{"formula": "vacuum-separated Hf₀.₅Zr₀.₅O₂ (100) slab containing 8 cation planes and constructed from the tetragonal structure (space group P42/nmc)", "case": "indexed on a 3.6 × 3.6 × 5.2 Å cell, Hf and Zr in alternate planes, with 3 HF taken up on each face per 37 Å² cell", "xc": "r2SCAN on r2SCAN+rVV10 geometries", "remark": "not checked against measurements; it may have no barrier to the lower form; sensitive to the arrangement of H; only metastable", "magnitude of the vacuum-level offset between the two faces [eV]": 0.51}
{"formula": "substrate-free HfO₂ film 6 cation layers thick, cut parallel to the (100) plane of the monoclinic P21/c crystal", "case": "with 1 × (3 O replaced by 2 N) on each face per 27 Å² cell", "xc": "r2SCAN+rVV10", "remark": "not checked against measurements", "magnitude of the vacuum-level offset between the two faces [eV]": 0.00}
{"formula": "(110)-cut slab of alpha-PbO₂-type GeO₂ (Pbcn) with 4 cationic layers and vacuum on both sides", "case": "indexed on a 4.3 × 5.3 × 4.8 Å cell, with 2 HF taken up on each face per 33 Å² cell", "xc": "LDA on r2SCAN+rVV10 geometries", "remark": "not checked against measurements; sensitive to the arrangement of H", "magnitude of the vacuum-level offset between the two faces [eV]": 0.00}
{"formula": "unsupported (100) film of bct (P42/mnm) AlN, 6 cation layers thick", "case": "indexed on a 5.3 × 5.3 × 3.1 Å cell, 2×1 cell, with 3 H2O taken up on each face per 33 Å² cell", "xc": "r2SCAN+rVV10", "remark": "not checked against measurements; sensitive to the arrangement of H", "magnitude of the vacuum-level offset between the two faces [eV]": 0.00, "Δ(E_vac − E_VBM) relative to the bare film (bulk VBM, mean of the two faces) [eV]": -0.73}
{"formula": "free-standing (112̄0) film of 8 cation layers cut from hexagonal (P-3m1) La₂O₃", "case": "indexed on a 3.9 × 3.9 × 6.1 Å cell, with 2 H2O taken up on each face per 41 Å² cell", "xc": "r2SCAN+rVV10", "remark": "not checked against measurements; sensitive to the arrangement of H", "magnitude of the vacuum-level offset between the two faces [eV]": 0.01, "Δ(E_vac − E_VBM) relative to the bare film (bulk VBM, mean of the two faces) [eV]": 0.52}